Calculated properties

## near-interface oxygen vacancy in a-HfO2/a-Al2O3, 1.9 Å into the amorphous HfO2 from interface 1
hybrid DFT (HSE06) results
remark: one site in one model; shallow levels aren't counted; the defect moves or rebonds away from this site; a lower structure may be missing
stable defect charge at E_F − E_V = 0, with E_V that of a-HfO2: 2 e
q(E_F = E_CBM), a-HfO2: -2 e